First-principles data

| Crystal | Theory | Aluminum-iodine distance in the activated complex (bond being broken) [Å] | Absolute value of the transition-state imaginary frequency, frozen slab [cm^-1] | q_Bader(ads) at the TS [e] | E_ZPE(TS) − E_ZPE(IS) [eV] |
|---|---|---|---|---|---|
| AlI3* → AlI2* + I* on θ-CuAl2(101) (Al/Cu-terminated) | rev-vdW-DF2 | 3.05 | 16 | -0.25 | 0.00 |